Computed values

With r2SCAN meta-GGA, we obtain for Hf1 O35 Ta15 (space group No. 6) a density of 8.14 g/cm³, an energy above competing phases of 53 meV/atom, a cohesive energy of 7.39 eV/atom and a states at Fermi level of 0.09 per eV per atom.

With r2SCAN meta-GGA, we obtain for In2 Pt1 Y1 (space group No. 63) a density of 9.70 g/cm³, an energy above competing phases of -5 meV/atom, a cohesive energy of 4.54 eV/atom and a states at Fermi level of 0.36 per eV per atom.

With r2SCAN meta-GGA, we obtain for Ca1 K2 O4 Ti1 (space group No. 82) a density of 2.65 g/cm³ and a cohesive energy of 5.21 eV/atom.

Calculations on ThRu3Si2 (space group P6/mmm) with r2SCAN meta-GGA yield a density of 10.00 g/cm³, an energy above competing phases of 56 meV/atom, a cohesive energy of 6.47 eV/atom and a states at Fermi level of 0.52 per eV per atom.

With r2SCAN+rVV10, we obtain for Bi1 F4 Pb2 (space group No. 160) a density of 8.20 g/cm³, an energy above competing phases of 54 meV/atom and a cohesive energy of 3.90 eV/atom.

Calculations on Pt3 Ti1 (space group No. 139) with r2SCAN meta-GGA yield a density of 17.42 g/cm³, a cohesive energy of 6.34 eV/atom and a states at Fermi level of 0.42 per eV per atom.

With r2SCAN+rVV10, we obtain for H3 N1 O3 Sb2 (space group No. 157) a density of 4.26 g/cm³, an energy above competing phases of 63 meV/atom and a cohesive energy of 3.79 eV/atom.

Experimentally, Cu3 In4 N5 Sr8 (Immm) has a density of 5.26 g/cm³ (orthorhombic, single crystal, calculated from X-ray cell). With r2SCAN+rVV10, we obtain for Cu3 In4 N5 Sr8 (space group No. 71) a density of 5.35 g/cm³, an energy above competing phases of -10 meV/atom, a cohesive energy of 3.78 eV/atom and a states at Fermi level of 0.16 per eV per atom.